First-principles data

Q: What does DFT-PBEsol give for Nb3VN4 [P-6m2]?
A: The cell parameter a is 2.917 angstrom, the cell parameter along the c axis is 10.79 angstrom, the ρ is 8.056 g/cc, the mean nearest-neighbour distance is 2.146 angstrom and the shortest interatomic distance is 2.096 angstrom.